First-principles data

Compound  Space group  Functional  Remark  Formation energy from the elements [eV per atom]
rhombohedral MoVC2  R3m  GGA-PBE  doubtful: it includes the strain energy of another functional's geometry  0.23